| Crystal | Symmetry | Case | Functional | Remark | Result |
|---|---|---|---|---|---|
| orthorhombic Sc5SbAs4 | Immm, No. 71 | - | LDA | - | mean atomic volume 20.1 A^3/atom |
| trigonal V3PtS3Se5 | P3m1, No. 156 | - | rVV10 | - | enthalpy of formation -0.63 eV per atom |
| trigonal RbKNaRhH6 | P3m1, No. 156 | - | r2SCAN | - | lowest q = 0 optical phonon frequency ν_opt (minus sign if imaginary) 69.79 cm-1; direction-averaged optical dielectric constant 2.704; n_avg (long-wavelength limit, mean over directions) 1.644; optical anisotropy Δn (n_e − n_o) -0.030 |
| tetragonal Al5As2Sb3 | I-4m2, No. 119 | - | PBEsol | doubtful | direction-averaged optical dielectric constant 11.21; Tr(κ_L)/3 at 300 K 23.32 W m⁻¹ K⁻¹; phonon thermal conductivity perpendicular to the c-axis at 300 K 27.06 W m⁻¹ K⁻¹; lattice thermal conductivity (κ_xx + κ_yy + κ_zz)/3 at 300 K with one isotope per element 23.59 W m⁻¹ K⁻¹; n_avg (long-wavelength limit, mean over directions) 3.348 |
| triclinic Cs2Sb2STe2Se | P1, No. 1 | - | optB86b-vdW | - | electron band mass 0.74 m₀ |
| zinc-blende BeS | F-43m | -1% biaxial strain in the (110) plane | PET-MAD-S 1.6 (machine-learned potential) | without LO-TO splitting | highest-frequency Γ mode without LO–TO splitting 587 cm-1 |
| cubic ZrV4W | F-43m, No. 216 | - | r2SCAN | - | unit cell dimension a 7.141 Å; ρ 8.735 g/cm³; mean nearest-neighbor separation 2.666 Å |
| rhombohedral Ca2RuGa3 | R-3m, No. 166 | - | PBEsol | - | elastic modulus C33 172.2 GPa; elastic modulus C44 60.34 GPa; Drude ħω_p (rms average over x, y and z) 4.049 eV; ω_p (basal plane) 4.200 eV; Drude ħω_p (c-axis component) 3.729 eV; directionally averaged resistivity–mean free path product 14.14 10⁻¹⁶ Ω m² |